First-principles data

BaLa2Co [R3m], ruthenium dopant on a cobalt site, substituted fraction x = 1/7 by DFT-HSE06 → substitution energy -1.3 eV
Cd4HgZn2S7 [Cm], P substituting for S (site 3 of 7), 1 in 21 by PET-OMat-S+D3(BJ) (machine-learned potential) → substitution energy 2.0 eV
La6RuIr2Rh [R3], zirconium dopant on a lanthanum site (site 2 of 2), substituted fraction x = 1/18 by MACE-MPA-0 (machine-learned potential) → substitution energy 0.6 eV
CoCuAl2 [Fm-3m], zinc dopant on a copper site, substituted fraction x = 1/8 by rev-vdW-DF2 (remark: doubtful: it includes the strain energy of another functional's geometry) → substitution energy 0.7 eV
In5Al3As8 [R3m], N substituting for As (site 3 of 8), 1 in 24 by SevenNet-0 (machine-learned potential) → substitution energy 1.3 eV
Fe2NiAl3 [P4/mmm], gallium dopant on an aluminum site (next to 6 Al, 4 Fe and 4 Ni), substituted fraction x = 1/12 by DFT-PBEsol → substitution energy 0.5 eV
TaVO5 [Pnma], zinc dopant on a vanadium site, substituted fraction x = 1/4 by DFT-r2SCAN → substitution energy 10.1 eV
Fr2AgBiCl6 [Fm-3m], magnesium dopant on a bismuth site, substituted fraction x = 1/4 by DFT-HSE06 (remark: doubtful: it includes the strain energy of another functional's geometry) → substitution energy -1.0 eV